First-principles data

rhombohedral SnTiF6 (space group R-3) / a symmetry test for piezoelectricity / maximum piezoelectric energy-harvesting FOM (e31,f)²/(ε_0ε_r) 0.0 GPa / hydrostatic piezoelectric strain constant 0.0 pC/N / max. piezoelectric shear coefficient d_shear 0.0 pC/N / k²_max (thickness-shear mode) 0.0 %
monoclinic Nb2Cs3SbO6F6 (space group P2/c) / a symmetry test for piezoelectricity / maximum piezoelectric energy-harvesting FOM (e31,f)²/(ε_0ε_r) 0.0 GPa / hydrostatic piezoelectric strain constant 0.0 pC/N / max. piezoelectric shear coefficient d_shear 0.0 pC/N / k²_max (thickness-shear mode) 0.0 %